## Na2Po (space group Fm-3m)
PBEsol's harmonic phonons results
zero-point shift of the gap at a fixed lattice: -67 meV
shift of the gap at 300 K at a fixed lattice: -173 meV